DFT results

trigonal tellurium in P3_121, Ni interstitial (Ni_i) by HSE06 => distance from the Ni atom to its nearest neighbour, Te (charge +1) 2.61 Å, distance from the Ni atom to its nearest neighbour, Te (charge 0) 2.52 Å